First-principles data

GeSiC3 (space group Imm2, No. 44) | rMS-RPBEl | density of states within about 0.2 eV of the Fermi level: 0.075 states/eV per atom
HfPtNi4 (space group F-43m, No. 216) | MS1 | density of states within about 0.2 eV of the Fermi level: 0.828 states/eV per atom
Mn4FeCo3 (space group Pmmm, No. 47) | r2SCAN | density of states within about 0.2 eV of the Fermi level: 0.645 states/eV per atom | spin polarisation near the Fermi level: 84.40 % | largest spin moment on one atom: 3.043 μB
Ca5Pb4Al (space group P4/mmm, No. 123), at 1 GPa | r²SCAN+rVV10 | density of states within about 0.2 eV of the Fermi level: 0.349 states/eV per atom
Sc2Nb2Fe2SiGe3 (space group Cm, No. 8), +1.5% biaxial strain in the (100) plane, other dimensions held | HSE06 | density of states within about 0.2 eV of the Fermi level: 0.440 states/eV per atom | energy relative to the unstrained cell: 7.485 meV/atom | mean in-plane stress, positive in tension: 4.936 GPa
simple cubic elemental antimony | LDA (VWN) | density of states within about 0.2 eV of the Fermi level: 0.516 states/eV per atom | mean Fermi velocity: 15.67 10⁵ m/s
zinc(II) sulfide (space group Pm-3m, No. 221) | HSE06 | density of states within about 0.2 eV of the Fermi level: 0.381 states/eV per atom | mean Fermi velocity: 7.879 10⁵ m/s
Mo3Pt2 (space group P63/mmc, No. 194) | r2SCAN | density of states within about 0.2 eV of the Fermi level: 1.165 states/eV per atom